DFT results

- La₂PoH₄ [R3̄m], neutral hydrogen-site vacancy (V_H) (10-fold site), 49-atom supercell: GGA-PBEsol net spin moment of the cell 1 μB, largest spin moment on one atom 0.051 μB
- BaCaGeS4 [P21/m], N substituting for S (site 1 of 3), 1 in 16: PBEsol+SOC net spin moment of the cell 1 μB, largest spin moment on one atom 0.493 μB, largest orbital moment on one atom, in size 0.000 μB
- UAs [Fm-3m], neutral U vacancy, 32-atom cell: GGA-PBEsol (remark: doubtful) net spin moment of the cell 32.14 μB
- CdSiN2 [Pna21], C substituting for N (site 2 of 2), 1 in 16: r²SCAN net spin moment of the cell 1 μB, largest spin moment on one atom 0.369 μB
- BaCaZnTe3 [Cmcm], neutral Zn vacancy, 36-atom cell: DFT-LDA (remark: doubtful: the moment doesn't fit the electron count, so bands are partly filled on this k-mesh) net spin moment of the cell 0.514 μB, largest spin moment on one atom 0.183 μB
- InGa₃Te₃S [P3m1], neutral indium antisite on the sulfur site (In_S), 32-atom supercell: rVV10 (remark: doubtful) net spin moment of the cell 0.333 μB, largest spin moment on one atom 0.046 μB
- CsPbIrH₆ [P3m1], neutral cesium-site vacancy (V_Cs), 72-atom supercell: AM05 net spin moment of the cell 1 μB, largest spin moment on one atom 0.163 μB
- wolframite indium orthoniobate, lithium substituting for indium (Li_In), substituted fraction x = 1/8: r²SCAN+rVV10 net spin moment of the cell 2 μB, largest spin moment on one atom 0.641 μB
- LiFeO₃ [P1], neutral oxygen-site vacancy (V_O) (site 6 of 6), 30-atom supercell: GGA-PBEsol (remark: not the ground state) net spin moment of the cell 16 μB, largest spin moment on one atom 1.950 μB
- Ga₃Al₃PSb₅ [Pmm2], tin substituting for antimony (Sn_Sb) (site 4 of 5), substituted fraction x = 1/10: r²SCAN+rVV10 (remark: doubtful) net spin moment of the cell 0.111 μB, largest spin moment on one atom 0.018 μB
- CuV₂F₁₂, oxygen substituting for fluorine (O_F) (site 6 of 6) in a sheet, with 2.08% oxygen: r²SCAN+rVV10 net spin moment of the cell 5 μB, largest spin moment on one atom 1.146 μB
- Cs₂CoSiO₄ [Cmc2₁], boron substituting for silicon (B_Si), substituted fraction x = 1/4: PBEsol+U net spin moment of the cell 13 μB, largest spin moment on one atom 3.020 μB
- wolframite-type nickel(II) molybdate [P2/c], chromium substituting for nickel (Cr_Ni), substituted fraction x = 1/4: r²SCAN (remark: not the ground state) net spin moment of the cell 8 μB
- Cd₂HgZnSe₄ [Amm2], neutral mercury-site vacancy (V_Hg), 32-atom supercell: GGA-PBEsol (remark: doubtful) net spin moment of the cell 0.386 μB, largest spin moment on one atom 0.050 μB
- indium monoantimonide (InSb) [P3m1], tellurium substituting for indium (Te_In), substituted fraction x = 1/18: GGA-PBEsol (remark: doubtful) net spin moment of the cell 0.250 μB, largest spin moment on one atom 0.053 μB
- Al₂SiO₅ [Pnnm], nickel substituting for aluminum (Ni_Al) (6-fold site), substituted fraction x = 1/8: TPSS net spin moment of the cell 1 μB, largest spin moment on one atom 0.818 μB
- RbGeFBr2 [P21/m], neutral F vacancy, 40-atom cell: DFT-LDA net spin moment of the cell 1 μB, largest spin moment on one atom 0.871 μB
- Rb2ReFCl5 [I4mm], Se substituting for Cl (site 1 of 2), 1 in 20: r²SCAN+D3(BJ) net spin moment of the cell 9 μB, largest spin moment on one atom 1.599 μB
- MnV₂ZrO₆ [R3], neutral hydrogen interstitial defect (Hᵢ), 40-atom supercell: r²SCAN net spin moment of the cell 3 μB, largest spin moment on one atom 4.251 μB
- CsCrP₂S₇ [C2], nitrogen substituting for sulfur (N_S) (site 4 of 4), substituted fraction x = 1/28: DFT-LDA net spin moment of the cell 11 μB, largest spin moment on one atom 3.124 μB
- K₂PtC₆N₆ [P3̄1m], boron substituting for carbon (B_C), substituted fraction x = 1/18: vdW-DF2 net spin moment of the cell 1 μB, largest spin moment on one atom 0.497 μB
- CsRbLi₂Br₄ [Amm2], sulfur substituting for bromine (S_Br) (site 2 of 3), substituted fraction x = 1/16: r²SCAN+D3(BJ) net spin moment of the cell 1 μB, largest spin moment on one atom 0.677 μB
- Ge4SSe3, Sb substituting for Ge (site 1 of 3) in a sheet, 1 in 16: r²SCAN (remark: doubtful: the k-mesh, or the interpolation on it, may be too coarse) net spin moment of the cell 1 μB, largest spin moment on one atom 0.226 μB
- wolframite nickel tungsten oxide, hafnium substituting for tungsten (Hf_W), substituted fraction x = 1/4: r²SCAN (remark: not the ground state) net spin moment of the cell 6 μB, largest spin moment on one atom 1.518 μB